{"compound": "Co2Cu3Pt3 intermetallic", "space_group": "Pm", "method": "PBEsol", "mass density [g/cm³]": 14.62, "mean nearest-neighbor separation [angstrom]": 2.526, "unit-cell edge length a [angstrom]": 5.239, "cell length b [angstrom]": 3.693, "lattice parameter c [angstrom]": 5.734, "conventional unit cell angle β [deg]": 113.8}
{"compound": "CoVRhSe4", "space_group": "Cm", "method": "r²SCAN", "mass density [g/cm³]": 6.904, "mean nearest-neighbor separation [angstrom]": 2.450, "unit-cell edge length a [angstrom]": 12.97, "cell length b [angstrom]": 3.652, "lattice parameter c [angstrom]": 6.072, "conventional unit cell angle β [deg]": 117.9}
{"compound": "V2CrIr9 intermetallic", "space_group": "P4/mmm", "method": "r²SCAN", "mass density [g/cm³]": 18.86, "mean nearest-neighbor separation [angstrom]": 2.678, "unit-cell edge length a [angstrom]": 3.811, "lattice parameter c [angstrom]": 11.43, "avg. NN distance at the Ir site (12 neighbors) [angstrom]": 2.694}
{"compound": "AlNbRu2Co2", "space_group": "Imm2", "method": "r²SCAN", "mass density [g/cm³]": 9.007, "mean nearest-neighbor separation [angstrom]": 2.495, "unit-cell edge length a [angstrom]": 4.736, "cell length b [angstrom]": 4.999, "lattice parameter c [angstrom]": 6.850, "avg. NN distance at the Al site (16 neighbors) [angstrom]": 2.880}
{"compound": "niobium vanadium chromium nitride (NbV2CrN4)", "space_group": "Cmmm", "method": "PBEsol", "mass density [g/cm³]": 6.964, "mean nearest-neighbor separation [angstrom]": 2.053, "unit-cell edge length a [angstrom]": 5.834, "cell length b [angstrom]": 8.346, "lattice parameter c [angstrom]": 2.966, "avg. NN distance at the Nb site (6 neighbors) [angstrom]": 2.142}
{"compound": "vacancy-ordered double perovskite rubidium hexachloroplatinate(IV)", "space_group": "Fm-3m", "system": "+1% biaxial strain in the (001) plane", "method": "r²SCAN", "mass density [g/cm³]": 3.817, "mean nearest-neighbor separation [angstrom]": 2.603, "shortest Pt nearest-neighbour distance [angstrom]": 2.336, "largest Pt–ligand distance in the first coordination shell [angstrom]": 2.336, "perpendicular strain ε⊥ along the (001) normal [%]": -0.885, "experimental value": "unstrained Rb2PtCl6 (cubic, Fm-3m): density 3.94 g/cm³ (291 K)"}
{"compound": "HfMnCoRh", "space_group": "F-43m", "method": "r²SCAN", "mass density [g/cm³]": 11.05, "mean nearest-neighbor separation [angstrom]": 2.682, "unit-cell edge length a [angstrom]": 6.194, "avg. NN distance at the Co site (8 neighbors) [angstrom]": 2.682}
{"compound": "Li2S", "space_group": "Pnma", "method": "PBEsol", "mass density [g/cm³]": 1.813, "mean nearest-neighbor separation [angstrom]": 2.411, "unit-cell edge length a [angstrom]": 6.228, "cell length b [angstrom]": 3.764, "minimum Li–neighbor distance d_min [angstrom]": 2.381, "experimental value": "Li2S (Fm-3m): density 1.66 g/cm³ (given as specific gravity)"}
{"compound": "PbSrSc4O8", "space_group": "P-31m", "method": "HSE06", "mass density [g/cm³]": 4.313, "mean nearest-neighbor separation [angstrom]": 2.072, "unit-cell edge length a [angstrom]": 5.759, "lattice parameter c [angstrom]": 8.078, "avg. NN distance at the Pb site (12 neighbors) [angstrom]": 3.187}
{"compound": "cobalt platinum silicide (CoPtSi2)", "space_group": "Pmc21", "method": "r²SCAN", "mass density [g/cm³]": 9.769, "mean nearest-neighbor separation [angstrom]": 2.286, "unit-cell edge length a [angstrom]": 3.381, "cell length b [angstrom]": 5.913, "lattice parameter c [angstrom]": 5.275, "avg. NN distance at the Co site (10 neighbors) [angstrom]": 2.505}
{"compound": "zinc blende magnesium telluride", "system": "+0.5% biaxial strain in the (110) plane", "method": "PBEsol", "mass density [g/cm³]": 3.757, "mean nearest-neighbor separation [angstrom]": 2.792, "shortest Te nearest-neighbour distance [angstrom]": 2.792, "largest Te–ligand distance in the first coordination shell [angstrom]": 2.796, "perpendicular strain ε⊥ along the (110) normal [%]": -0.482, "experimental value": "unstrained MgTe (wurtzite, P63mc): density 3.85 g/cm³"}
{"compound": "CaLaAu2Pb2 intermetallic", "space_group": "P-3m1", "method": "r²SCAN", "mass density [g/cm³]": 10.41, "mean nearest-neighbor separation [angstrom]": 2.985, "unit-cell edge length a [angstrom]": 4.851, "lattice parameter c [angstrom]": 7.725, "avg. NN distance at the Au site (3 neighbors) [angstrom]": 2.816}
{"compound": "Zn3HgS3Se", "space_group": "Amm2", "method": "PBEsol", "mass density [g/cm³]": 5.528, "mean nearest-neighbor separation [angstrom]": 2.360, "unit-cell edge length a [angstrom]": 3.916, "cell length b [angstrom]": 7.868, "lattice parameter c [angstrom]": 11.15, "avg. NN distance at the Zn site (4 neighbors) [angstrom]": 2.371}
{"compound": "Sr2ZnN2O8", "space_group": "C2/m", "method": "HSE06", "mass density [g/cm³]": 3.854, "mean nearest-neighbor separation [angstrom]": 1.599, "unit-cell edge length a [angstrom]": 11.50, "cell length b [angstrom]": 4.857, "lattice parameter c [angstrom]": 6.289, "conventional unit cell angle β [deg]": 103.3}
{"compound": "Pt2S3Te", "space_group": "P-1", "method": "r²SCAN+D3(BJ)", "mass density [g/cm³]": 8.186, "mean nearest-neighbor separation [angstrom]": 2.431, "unit-cell edge length a [angstrom]": 6.426, "cell length b [angstrom]": 6.592, "lattice parameter c [angstrom]": 7.308}
{"compound": "MnAl", "space_group": "Pm-3m", "system": "-0.5% biaxial strain in the (110) plane", "method": "r²SCAN", "mass density [g/cm³]": 4.949, "mean nearest-neighbor separation [angstrom]": 2.607, "shortest Mn nearest-neighbour distance [angstrom]": 2.607, "largest Mn–ligand distance in the first coordination shell [angstrom]": 2.620, "perpendicular strain ε⊥ along the (110) normal [%]": 0.202, "experimental value": "unstrained MnAl (τ (L1_0), P4/mmm): density 5.2 g/cm³"}
{"compound": "strontium aluminum selenide (Sr2Al2Se5)", "space_group": "Ima2", "method": "r²SCAN", "mass density [g/cm³]": 4.342, "mean nearest-neighbor separation [angstrom]": 2.574, "unit-cell edge length a [angstrom]": 18.08, "cell length b [angstrom]": 7.530, "lattice parameter c [angstrom]": 7.013, "mean distance between the Al site and its first-shell neighbors [angstrom]": 2.532}
{"compound": "LiTiPO", "space_group": "Pmma", "method": "r²SCAN", "mass density [g/cm³]": 2.892, "mean nearest-neighbor separation [angstrom]": 2.086, "unit-cell edge length a [angstrom]": 5.699, "cell length b [angstrom]": 3.336, "lattice parameter c [angstrom]": 6.148, "avg. NN distance at the Ti site (2 neighbors) [angstrom]": 1.931}
{"compound": "PbGe2H6", "space_group": "C2/m", "method": "r²SCAN", "mass density [g/cm³]": 5.125, "mean nearest-neighbor separation [angstrom]": 1.689, "unit-cell edge length a [angstrom]": 6.712, "cell length b [angstrom]": 6.593, "lattice parameter c [angstrom]": 6.057, "conventional unit cell angle β [deg]": 119.9}
{"compound": "Ba2UCdO6", "space_group": "Fm-3m", "method": "PBEsol", "mass density [g/cm³]": 7.535, "mean nearest-neighbor separation [angstrom]": 2.276, "unit-cell edge length a [angstrom]": 8.598, "avg. NN distance at the Cd site (6 neighbors) [angstrom]": 2.236}
{"compound": "STe2", "space_group": "Fmm2", "method": "rev-vdW-DF2", "mass density [g/cm³]": 5.215, "mean nearest-neighbor separation [angstrom]": 2.495, "unit-cell edge length a [angstrom]": 5.582, "cell length b [angstrom]": 10.43, "lattice parameter c [angstrom]": 6.283, "mean distance between the Te site and its first-shell neighbors [angstrom]": 2.495}
{"compound": "Mo3SSe3Te2", "space_group": "Cm", "method": "rev-vdW-DF2", "mass density [g/cm³]": 6.800, "mean nearest-neighbor separation [angstrom]": 2.519, "unit-cell edge length a [angstrom]": 14.77, "cell length b [angstrom]": 3.327, "lattice parameter c [angstrom]": 8.839, "conventional unit cell angle β [deg]": 114.1}
{"compound": "manganese iron nitride (MnFe3N4)", "space_group": "P-43m", "method": "r²SCAN", "mass density [g/cm³]": 5.994, "mean nearest-neighbor separation [angstrom]": 1.834, "unit-cell edge length a [angstrom]": 4.257, "avg. NN distance at the Mn site (4 neighbors) [angstrom]": 1.904}
{"compound": "Hf2NbGa2 intermetallic", "space_group": "P4/mbm", "method": "r²SCAN", "mass density [g/cm³]": 10.69, "mean nearest-neighbor separation [angstrom]": 2.633, "unit-cell edge length a [angstrom]": 7.076, "lattice parameter c [angstrom]": 3.655, "avg. NN distance at the Hf site (6 neighbors) [angstrom]": 2.791}
{"compound": "RuCo3Ag intermetallic", "space_group": "R3m", "method": "PBEsol", "mass density [g/cm³]": 10.35, "mean nearest-neighbor separation [angstrom]": 2.471, "unit-cell edge length a [angstrom]": 2.602, "lattice parameter c [angstrom]": 31.67, "avg. NN distance at the Ag site (12 neighbors) [angstrom]": 2.704}
{"compound": "titanium indium telluride (Ti2InTe4)", "space_group": "P2/m", "method": "r²SCAN", "mass density [g/cm³]": 5.512, "mean nearest-neighbor separation [angstrom]": 2.864, "unit-cell edge length a [angstrom]": 6.669, "cell length b [angstrom]": 3.850, "lattice parameter c [angstrom]": 8.460, "conventional unit cell angle β [deg]": 91.17}
{"compound": "Ru2NiAl3 intermetallic", "space_group": "P4/mmm", "method": "r²SCAN", "mass density [g/cm³]": 7.376, "mean nearest-neighbor separation [angstrom]": 2.543, "unit-cell edge length a [angstrom]": 2.976, "lattice parameter c [angstrom]": 8.690, "avg. NN distance at the Ru site (8 neighbors) [angstrom]": 2.561}
{"compound": "Au2CdGeSe2Te2", "space_group": "Fmm2", "method": "r²SCAN", "mass density [g/cm³]": 7.151, "mean nearest-neighbor separation [angstrom]": 2.566, "unit-cell edge length a [angstrom]": 8.698, "cell length b [angstrom]": 8.792, "lattice parameter c [angstrom]": 12.05, "avg. NN distance at the Au site (4 neighbors) [angstrom]": 2.657}
{"compound": "Ba2Pt3AuSn4 intermetallic", "space_group": "P-4m2", "method": "r²SCAN", "mass density [g/cm³]": 10.30, "mean nearest-neighbor separation [angstrom]": 2.894, "unit-cell edge length a [angstrom]": 4.810, "lattice parameter c [angstrom]": 10.67, "avg. NN distance at the Au site (4 neighbors) [angstrom]": 2.754}
{"compound": "GdCoSn2 intermetallic", "space_group": "Cmmm", "method": "PBEsol", "mass density [g/cm³]": 8.751, "mean nearest-neighbor separation [angstrom]": 2.655, "unit-cell edge length a [angstrom]": 4.397, "cell length b [angstrom]": 18.13, "lattice parameter c [angstrom]": 4.319, "mean distance between the Sn site and its first-shell neighbors [angstrom]": 2.581}
{"compound": "mercury magnesium telluride (HgMg4Te5)", "space_group": "R3m", "method": "PBEsol", "mass density [g/cm³]": 4.619, "mean nearest-neighbor separation [angstrom]": 2.793, "unit-cell edge length a [angstrom]": 4.573, "lattice parameter c [angstrom]": 55.73, "avg. NN distance at the Mg site (4 neighbors) [angstrom]": 2.791}
{"compound": "barium bismuth sulfide (Ba2Bi2S7)", "space_group": "Imma", "method": "r²SCAN", "mass density [g/cm³]": 4.827, "mean nearest-neighbor separation [angstrom]": 2.690, "unit-cell edge length a [angstrom]": 10.56, "cell length b [angstrom]": 11.27, "lattice parameter c [angstrom]": 10.60, "avg. NN distance at the Ba site (8 neighbors) [angstrom]": 3.213}